HSE06 hybrid DFT predicts that cubic BaSrLaRuO6 (#216) (remark: not the ground state) has an electron effective mass of 0.72 mₑ. HSE06 hybrid DFT predicts that hexagonal Mg2In2O5 (#194) has an electron effective mass of 0.29 mₑ. r2SCAN+D4 gives CFN (I4mm) an electron effective mass of 0.78 mₑ. r2SCAN meta-GGA gives orthorhombic Li2MgCl4 (#65) an electron effective mass of 0.41 mₑ. rev-vdW-DF2 gives triclinic Mo2O2ICl7 (#1) ((100) in-plane biaxial strain of -1.5%) an electron effective mass of 1.17 mₑ. DFT (PBEsol) gives orthorhombic SrCaMgPAs (#36) ((100) in-plane biaxial strain of +1.2%) an electron effective mass of 0.33 mₑ. HSE03 gives monoclinic Ca2Pd2TeSeO12 (#5) an electron effective mass of 2.64 mₑ. r2SCAN+rVV10+SOC gives monoclinic K2Li2HfS4 (#12) (+2.25% [010]/[001] shear strain) (remark: doubtful) an electron effective mass of 0.55 mₑ. PBEsol+D3 gives C4H5IN2O (P-1) (at 2 GPa) an electron effective mass of 1.31 mₑ. optB88-vdW predicts that orthorhombic TiSi2O6 (#21) (external pressure of 5 GPa) (remark: doubtful) has an electron effective mass of 2.82 mₑ. HSE06 hybrid DFT predicts that monoclinic Ca5MgTe5S (#8) ((100) in-plane biaxial strain of +0.75%) (remark: doubtful) has an electron effective mass of 0.36 mₑ. DFT (PBEsol) predicts that AgInSe2 (P42/m) (+0.5% uniaxial strain along [100]) has an electron effective mass of 0.40 mₑ. DFT (PBEsol) gives RaSb2O6 (P-31m) an electron effective mass of 0.38 mₑ. rVV10 gives fcc argon (#225) (external pressure of 4 GPa) an electron effective mass of 0.46 mₑ. When Ar (solid, Fm-3m) at ambient pressure is measured, the electron mass is 0.45 m_e (from Wannier series of methyl iodide impurity, impurity absorption spectra). DFT (PBEsol) predicts that trigonal CaPbTeO6 (#149) has an electron effective mass of 0.38 mₑ. r2SCAN+D3(BJ) gives C8H7NO2 (P21) (remark: doubtful) an electron effective mass of 4.09 mₑ. r2SCAN meta-GGA gives monoclinic Ba2MnP2O8 (#12) ((001) in-plane biaxial strain of +1.6%) an electron effective mass of 1.25 mₑ. mBJ gives tetragonal ZrTiGe2O8 (#82) (biaxially strained by +2.4% in the (001) plane, cell otherwise fixed) (remark: doubtful) an electron effective mass of 3.90 mₑ. HLE16 predicts that delafossite silver aluminium oxide (#166) (uniaxially strained by +1.5% along [11-20]) has an electron effective mass of 0.48 mₑ. rVV10 gives monoclinic C5H13Cl3N2Zn (#4) an electron effective mass of 1.15 mₑ. DFT-LDA gives tetragonal BeSc2SiN4 (#121) (at the lattice parameters of BeAl2SiN4) an electron effective mass of 0.43 mₑ. MS2 gives rhombohedral ZnAl4As4S (#160) an electron effective mass of 0.35 mₑ. DFT-LDA gives tetragonal Ge2ZrSnO6 (#123) an electron effective mass of 0.28 mₑ. DFT (PBEsol) gives monoclinic Ag5Te2Cl (#12) (remark: doubtful: it relaxed to a cell whose proportions differ from the given one's by over 8%) an electron effective mass of 0.22 mₑ.